DFT results

BaO$_{6}$STe (P2$_{1}$, #4) by r2SCAN -> formation enthalpy -1.92 eV/atom
NdO$_{5}$Ru$_{2}$ (Pnma, #62) by r2SCAN -> formation enthalpy -1.91 eV/atom
Co2NiAl4 (P4/mmm) by r2SCAN -> formation enthalpy -0.49 eV/atom
B$_{3}$BiSc$_{4}$ (P$\bar{1}$, #2) by r2SCAN -> formation enthalpy -0.70 eV/atom
VO$_{2}$F (vanadium dioxyfluoride) (P2$_{1}$/c, #14) by r2SCAN -> formation enthalpy -2.62 eV/atom
DyPtAu (Pnma) by r2SCAN -> formation enthalpy -1.08 eV/atom
Nb$_{5}$O$_{15}$Tc (Cc, #9) by r2SCAN -> formation enthalpy -2.65 eV/atom
Al$_{2}$FeMnTh (I$\bar{4}$m2, #119) by r2SCAN -> formation enthalpy -0.18 eV/atom
GeInO$_{6}$Sb (P312, #149) by r2SCAN -> formation enthalpy -1.74 eV/atom
GeO$_{7}$Sb$_{2}$ (C222$_{1}$, #20) by r²SCAN+rVV10 -> formation enthalpy -1.55 eV/atom
LiIn4GeBi3 (P-43m) by r²SCAN+rVV10 -> formation enthalpy -0.12 eV/atom
IrO$_{5}$Sr$_{3}$ (C2/c, #15) by r2SCAN -> formation enthalpy -2.37 eV/atom